Simulation summary

Crystal; Case; Theory; Remark; Relative energy with respect to AbA Ba stacking [meV per unit cell]
bilayer of boron phosphide on WSSe (S-W-Se from the bottom) midway between AbA Ba and AbA Cb stacking; sites lettered from the bottom, anions in capitals, strained to a common lattice; HSE06-D3(BJ) on r2SCAN+rVV10 geometries; "not checked against measurements; sensitive to the layer spacing, which this method didn't relax"; -4.39